Computed values

At the RPBE on r2SCAN+rVV10 geometries level, Pd adatom on a free-standing 1T-TiS2 monolayer containing a single top-layer S vacancy (remark: the same calculation in r2SCAN+rVV10 missed its lab check) shows a binding energy (at its deepest site, against the free atom, positive if bound) of 2.24 eV, an energy relative to the free atom (at the transition state for passing through) of -1.03 eV, an energy relative to an adatom on the pristine sheet (at its deepest site) of 0.27 eV and an energy relative to an adatom on the pristine sheet (at the transition state for passing through) of 1.49 eV.
At the r2SCAN+rVV10 level, single Mn atom on free-standing ML 1H-WSe2 with one empty Se column (remark: this method missed its lab check) shows a binding energy (at its deepest site, against the free atom, positive if bound) of 2.77 eV, an energy relative to the free atom (at the transition state for passing through) of -0.01 eV, an energy relative to bulk Mn (at its deepest site) of 0.68 eV, an energy relative to bulk Mn (at the transition state for passing through) of 3.45 eV, an energy relative to an adatom on the pristine sheet (at its deepest site) of -2.26 eV and an energy relative to an adatom on the pristine sheet (at the transition state for passing through) of 0.50 eV.
According to rev-vdW-DF2 on r2SCAN+rVV10 geometries, isolated vanadium atom on a free-standing hexagonal BN monolayer with a quadruple vacancy, formed by removing one B atom and the three atoms bonded to it (remark: the same calculation in r2SCAN+rVV10 missed its lab check) has a binding energy (at its deepest site, against the free atom, positive if bound) of 2.79 eV and an energy relative to an adatom on the pristine sheet (at its deepest site) of -2.02 eV.
According to r2SCAN+rVV10, one ruthenium atom on a free-standing graphene sheet with a four-atom vacancy (a carbon atom and its three bonded neighbours removed) (remark: this method missed its lab check) has a binding energy (at its deepest site, against the free atom, positive if bound) of 5.70 eV, an energy relative to bulk Ru (at its deepest site) of 0.98 eV and an energy relative to an adatom on the pristine sheet (at its deepest site) of -4.26 eV.
At the r2SCAN+rVV10 level, one Ni atom on free-standing graphene with a four-atom vacancy (one C plus its three nearest neighbours removed) whose 6 rim atoms each carry one H (remark: this method missed its lab check) shows a binding energy (at its deepest site, against the free atom, positive if bound) of 2.29 eV, an energy relative to the free atom (at the transition state for passing through) of -1.73 eV, an energy relative to bulk Ni (at its deepest site) of 2.55 eV, an energy relative to bulk Ni (at the transition state for passing through) of 3.12 eV, an energy relative to an adatom on the pristine sheet (at its deepest site) of -1.10 eV and an energy relative to an adatom on the pristine sheet (at the transition state for passing through) of -0.54 eV.
At the RPBE on r2SCAN+rVV10 geometries level, one platinum atom on an unsupported 1T-ZrS2 monolayer with two sulfur vacancies, one on each side, at the closest possible distance (remark: the same calculation in r2SCAN+rVV10 missed its lab check; the empty opening is metastable) shows a binding energy (at its deepest site, against the free atom, positive if bound) of 5.80 eV, an energy relative to the free atom (at the transition state for passing through) of -4.53 eV, an energy relative to an adatom on the pristine sheet (at its deepest site) of -1.83 eV and an energy relative to an adatom on the pristine sheet (at the transition state for passing through) of -0.57 eV.
According to RPBE on r2SCAN+rVV10 geometries, a lone Ir atom on unsupported monolayer 1H-MoS2 with one S vacancy on the upper face, under 6% in-plane biaxial tension (remark: the same calculation in r2SCAN+rVV10 missed its lab check) has a binding energy (at its deepest site, against the free atom, positive if bound) of 5.43 eV and an energy relative to the free atom (at the transition state for passing through) of -3.90 eV.
According to r2SCAN+rVV10, single Ga adatom on a free-standing pristine 1H-WSe2 monolayer (remark: this method missed its lab check) has a binding energy (at its deepest site, against the free atom, positive if bound) of 0.85 eV, an energy relative to the free atom (at the transition state for passing through) of 2.60 eV, an energy relative to bulk Ga (at its deepest site) of 2.18 eV and an energy relative to bulk Ga (at the transition state for passing through) of 5.63 eV.
According to rev-vdW-DF2 on r2SCAN+rVV10 geometries, one V atom on free-standing pristine monolayer 1H-WSe2 (remark: the same calculation in r2SCAN+rVV10 missed its lab check; a lower state that displaces an atom of the sheet isn't counted) has a binding energy (at its deepest site, against the free atom, positive if bound) of 2.09 eV.
According to rev-vdW-DF2 on r2SCAN+rVV10 geometries, single platinum adatom on suspended monolayer HfSe2 (1T polytype) without defects (remark: the same calculation in r2SCAN+rVV10 missed its lab check; may not be converged) has a binding energy (at its deepest site, against the free atom, positive if bound) of 4.70 eV and an energy relative to the free atom (at the transition state for passing through) of -3.39 eV.
According to RPBE on rescaled r2SCAN geometries, the Al-O pair (Al on Mo's site and interstitial O) in Mo (space group Im-3m) (108-site supercell) (remark: not checked against measurements; the interaction reaches far, so further shells and periodic images may matter) has a binding energy (of the most stable configuration found, positive if they attract) of 0.963 eV.
According to rev-vdW-DF2 on r2SCAN+rVV10 geometries, one Mo atom on a freestanding ML h-BN membrane with a single N-site vacancy (V_N) (remark: the same calculation in r2SCAN+rVV10 missed its lab check) has a binding energy (at its deepest site, against the free atom, positive if bound) of 4.06 eV, an energy relative to the free atom (at the transition state for passing through) of -1.10 eV, an energy relative to an adatom on the pristine sheet (at its deepest site) of -3.80 eV and an energy relative to an adatom on the pristine sheet (at the transition state for passing through) of -0.85 eV.
According to rev-vdW-DF2, one Ta atom on free-standing monolayer 1H-TaS2 with one Ta vacancy (remark: the same calculation in r2SCAN+rVV10 missed its lab check) has a binding energy (at its deepest site, against the free atom, positive if bound) of 13.68 eV, an energy relative to bulk Ta (at its deepest site) of -5.42 eV and an energy relative to an adatom on the pristine sheet (at its deepest site) of -6.34 eV.
According to rev-vdW-DF2 on r2SCAN+rVV10 geometries, one Ir atom on free-standing graphene with a four-atom hole (one C and its three neighbours) whose 6 rim atoms each carry one H (remark: the same calculation in r2SCAN+rVV10 missed its lab check; a lower state that displaces an atom of the sheet isn't counted) has a binding energy (at its deepest site, against the free atom, positive if bound) of 3.51 eV and an energy relative to an adatom on the pristine sheet (at its deepest site) of -2.01 eV.
According to r2SCAN+rVV10 on rev-vdW-DF2 geometries, single K adatom on a free-standing pristine 1H-TaS2 monolayer (remark: this method missed its lab check; noisy, as this method makes the sheet falsely magnetic) has a binding energy (at its deepest site, against the free atom, positive if bound) of 3.51 eV and an energy relative to the free atom (at the transition state for passing through) of 5.00 eV.
According to r2SCAN+rVV10, Ta adatom on a free-standing h-BN monolayer with a 21.8° 5-7 grain boundary with N-N bonds (remark: this method missed its lab check) has a binding energy (at its deepest site, against the free atom, positive if bound) of 4.90 eV, an energy relative to the free atom (at the transition state for passing through) of -0.08 eV, an energy relative to bulk Ta (at its deepest site) of 3.41 eV, an energy relative to bulk Ta (at the transition state for passing through) of 8.23 eV, an energy relative to an adatom on the pristine sheet (at its deepest site) of -4.10 eV and an energy relative to an adatom on the pristine sheet (at the transition state for passing through) of 0.73 eV.
According to rev-vdW-DF2 on r2SCAN+rVV10 geometries, Mo adatom on a free-standing 1T-ZrS2 monolayer containing a single top-layer S vacancy (remark: the same calculation in r2SCAN+rVV10 missed its lab check) has a binding energy (at its deepest site, against the free atom, positive if bound) of 4.66 eV and an energy relative to an adatom on the pristine sheet (at its deepest site) of -0.04 eV.
According to r2SCAN, the Ni-O pair (Ni on Cu's site and interstitial O) in Cu (space group Fm-3m) (108-site supercell) (remark: not checked against measurements) has a binding energy (of the most stable configuration found, positive if they attract) of 0.088 eV.
According to rev-vdW-DF2 on r2SCAN+rVV10 geometries, isolated magnesium atom on a free-standing hexagonal BN monolayer with a quadruple vacancy, formed by removing one N atom and the three atoms bonded to it (remark: the same calculation in r2SCAN+rVV10 missed its lab check) has a binding energy (at its deepest site, against the free atom, positive if bound) of 5.21 eV and an energy relative to an adatom on the pristine sheet (at its deepest site) of -5.06 eV.
According to r2SCAN+rVV10, Au single atom on defective free-standing graphene with one C vacancy (remark: this method missed its lab check) has a binding energy (at its deepest site, against the free atom, positive if bound) of 2.74 eV, an energy relative to the free atom (at the transition state for passing through) of -0.17 eV, an energy relative to bulk Au (at its deepest site) of 1.08 eV, an energy relative to bulk Au (at the transition state for passing through) of 3.65 eV, an energy relative to an adatom on the pristine sheet (at its deepest site) of -2.24 eV and an energy relative to an adatom on the pristine sheet (at the transition state for passing through) of 0.33 eV.
At the rev-vdW-DF2 on r2SCAN+rVV10 geometries level, one Cr atom on free-standing monolayer h-BN with a single B vacancy, at 2% biaxial tension (remark: the same calculation in r2SCAN+rVV10 missed its lab check) shows a binding energy (at its deepest site, against the free atom, positive if bound) of 9.46 eV and an energy relative to the free atom (at the transition state for passing through) of -8.36 eV.
At the RPBE on r2SCAN+rVV10 geometries level, lone cesium adatom on suspended monolayer 1H-MoS2 with a molybdenum monovacancy (remark: the same calculation in r2SCAN+rVV10 missed its lab check) shows a binding energy (at its deepest site, against the free atom, positive if bound) of 2.96 eV, an energy relative to the free atom (at the transition state for passing through) of 3.10 eV, an energy relative to an adatom on the pristine sheet (at its deepest site) of -1.57 eV and an energy relative to an adatom on the pristine sheet (at the transition state for passing through) of 4.49 eV.
According to rev-vdW-DF2 on r2SCAN+rVV10 geometries, a single Ca adatom on suspended graphene containing a H-passivated divacancy, one H on each of its 4 edge atoms (remark: the same calculation in r2SCAN+rVV10 missed its lab check) has a binding energy (at its deepest site, against the free atom, positive if bound) of 1.31 eV, an energy relative to the free atom (at the transition state for passing through) of 0.73 eV, an energy relative to an adatom on the pristine sheet (at its deepest site) of -0.40 eV and an energy relative to an adatom on the pristine sheet (at the transition state for passing through) of 1.64 eV.
At the r2SCAN+rVV10 level, a single Cs atom on free-standing graphene with a 3-atom vacancy cluster (trivacancy) (remark: this method missed its lab check) shows a binding energy (at its deepest site, against the free atom, positive if bound) of 3.03 eV, an energy relative to the free atom (at the transition state for passing through) of 2.90 eV, an energy relative to bulk Cs (at its deepest site) of -2.25 eV, an energy relative to bulk Cs (at the transition state for passing through) of 3.68 eV, an energy relative to an adatom on the pristine sheet (at its deepest site) of -1.28 eV and an energy relative to an adatom on the pristine sheet (at the transition state for passing through) of 4.65 eV.
According to HSE06+rVV10 on r2SCAN+rVV10 geometries, lone chromium adatom on suspended monolayer 1H-MoTe2 with a molybdenum monovacancy (remark: the same calculation in r2SCAN+rVV10 missed its lab check) has a binding energy (at its deepest site, against the free atom, positive if bound) of 6.55 eV, an energy relative to the free atom (at the transition state for passing through) of -2.38 eV, an energy relative to an adatom on the pristine sheet (at its deepest site) of -5.44 eV and an energy relative to an adatom on the pristine sheet (at the transition state for passing through) of -1.27 eV.
According to RPBE on rescaled r2SCAN geometries, the O-O pair (O off-centre on a vacant Ni site) in NiAl (space group Pm-3m) (CsCl type structure, 108-site supercell) (remark: not checked against measurements; may include binding to the vacancy beside O; the two sharing one site, which wasn't tried, may be lower; the interaction reaches far, so further shells and periodic images may matter) has a binding energy (of the most stable configuration found, positive if they attract) of 1.181 eV.
At the PBEsol on rescaled r2SCAN geometries level, the O-S pair, with O interstitial and S substituting off-center for Al, in aluminum (Al) (space group Fm-3m, cubic) (108-site supercell, pair separation 2.94 Å, 1 common host neighbor, O coordinated by 4 Al and S by 3 Al) (remark: not checked against measurements; takes r2SCAN's k-mesh correction, which is too large for this functional; may include binding to the vacancy beside S) shows a binding energy (positive if they attract) of 0.211 eV.
At the rev-vdW-DF2 on r2SCAN+rVV10 geometries level, a single Pt atom on free-standing graphene with a 3-atom vacancy cluster (trivacancy) (remark: the same calculation in r2SCAN+rVV10 missed its lab check) shows a binding energy (at its deepest site, against the free atom, positive if bound) of 8.42 eV and an energy relative to an adatom on the pristine sheet (at its deepest site) of -6.57 eV.
According to rev-vdW-DF2 on r2SCAN+rVV10 geometries, single Sb atom on unsupported 1H-phase MoSe2 monolayer with a Mo vacancy and three of the Se atoms bonded to it also missing, cut from the upper face (remark: the same calculation in r2SCAN+rVV10 missed its lab check) has a binding energy (at its deepest site, against the free atom, positive if bound) of 2.94 eV, an energy relative to the free atom (at the transition state for passing through) of -1.99 eV, an energy relative to an adatom on the pristine sheet (at its deepest site) of -2.59 eV and an energy relative to an adatom on the pristine sheet (at the transition state for passing through) of -1.64 eV.
At the r2SCAN+rVV10 level, a single Al adatom on suspended graphene containing a H-passivated divacancy, one H on each of its 4 edge atoms (remark: this method missed its lab check) shows a binding energy (at its deepest site, against the free atom, positive if bound) of 1.33 eV, an energy relative to the free atom (at the transition state for passing through) of 0.23 eV, an energy relative to bulk Al (at its deepest site) of 2.41 eV, an energy relative to bulk Al (at the transition state for passing through) of 3.96 eV, an energy relative to an adatom on the pristine sheet (at its deepest site) of -0.26 eV and an energy relative to an adatom on the pristine sheet (at the transition state for passing through) of 1.30 eV.
At the r2SCAN+rVV10 level, one Cu atom on substrate-free monolayer 1H-WS2 with a W-centred vacancy complex that includes all six S neighbours, three from each face (remark: this method missed its lab check; the empty opening is metastable) shows a binding energy (at its deepest site, against the free atom, positive if bound) of 5.35 eV, an energy relative to bulk Cu (at its deepest site) of -1.21 eV and an energy relative to an adatom on the pristine sheet (at its deepest site) of -3.90 eV.
According to r2SCAN+rVV10, isolated W atom on free-standing monolayer octahedral (1T) PtSe2 with one Pt site vacant (remark: this method missed its lab check; may not be converged; the atom pulls one of the sheet's from its place; a much deeper state that heals the lattice may be missing) has a binding energy (at its deepest site, against the free atom, positive if bound) of 10.55 eV and an energy relative to bulk W (at its deepest site) of -2.19 eV.